DFT results

compound & space group & functional & result \\
\hline
thorium monotelluride & P-6m2 & r2SCAN & formation energy from the elements -1.24 eV atom⁻¹ \\
potassium tetrafluoroferrate(III) & Cmcm & r2SCAN & maximum atomic magnetic moment μ_max 3.94 μ_B; μ_0M_s 0.00 T; ferromagnetic stabilization energy relative to the lowest competing magnetic order -129 meV per magnetic atom \\
CuIn8Sn & P4/mmm & r2SCAN & calculated density 7.40 g/cm^3; E_coh 2.59 eV atom⁻¹; total DOS at the Fermi energy 0.39 per eV per atom \\
CsCuBrCl2 & I4/mcm & r2SCAN+rVV10 & calculated density 4.27 g/cm^3; E_compound − E_competing phases -1 meV/atom; E_coh 3.16 eV atom⁻¹; total DOS at the Fermi energy 0.14 per eV per atom \\